At the PBEsol on HSE06 geometries level, Sc on Si's site next to a vacancy of C in 4H-SiC in P63mc (4H polytype, charge 0, spin 1/2, on the hexagonal site of C and the quasi-cubic site of Si, about Cs symmetry) shows a total net spin on carbon atoms of 0.27 electrons, a total net spin on scandium atoms of 0.16 electrons and a total net spin on silicon atoms of 0.57 electrons.